First-principles data

| Formula | Symmetry | System | Theory | Remark | Result | measured |
|---|---|---|---|---|---|---|
| Ba3HfSn2S9 | No. 65 | - | r2SCAN | doubtful | DOS near EF (about ±0.4 eV) 0.199 states/eV per atom | - |
| RuCuAl | No. 156 | P = 9 GPa | r2SCAN | - | lowest q = 0 optical phonon frequency ν_opt (minus sign if imaginary) 111.7 cm⁻¹ | - |
| In4P3Sb | No. 38 | uniaxially strained by -1.2% along [010] | LDA | - | E_strained − E_unstrained 1.005 meV/atom; applied uniaxial stress (σ > 0 for tension) -0.997 GPa | - |
| indium antimonide-I | - | - | r2SCAN | - | bulk modulus 42 GPa | bulk modulus = 47.4 GPa (zincblende) |
| Ruddlesden–Popper Sr3Ir2O7 | No. 68 | uniaxially strained by +2% along [100] | PBEsol | - | E_strained − E_unstrained 1.665 meV/atom; applied uniaxial stress (σ > 0 for tension) 2.134 GPa | - |
| Ag2CuAl | No. 8 | ordering with Cm symmetry, 50% of pairs unlike | PBEsol | - | volume 15 A^3/atom | - |
| titanium orthosilicate | No. 82 | - | MACE-MPA-0 (machine-learned potential) | without LO-TO splitting | highest optical phonon frequency at Γ 963 cm⁻¹ | - |
| hcp palladium | No. 194 | biaxially strained by -1% in the (10-10) plane | PBE | - | DOS near EF (about ±0.2 eV) 2.449 states/eV per atom; E_strained − E_unstrained 1.887 meV/atom; average in-plane stress (σxx + σyy)/2 (tensile > 0) -1.790 GPa | - |
| ScB3N4 | No. 44 | - | PBE+D3(BJ) | - | DOS near EF (about ±0.2 eV) 0.185 states/eV per atom | - |
| FeCo2Ni | No. 156 | - | MACE-MPA-0 (machine-learned potential) | - | volume 11 A^3/atom | - |
| GeZnO2 | No. 156 | - | r2SCAN | doubtful | hole conductivity effective mass (directional harmonic mean) 0.668 mₑ | - |
| carbon dioxide | No. 180 | P = 12 GPa | mBJ | - | electron band mass 1.35 mₑ | - |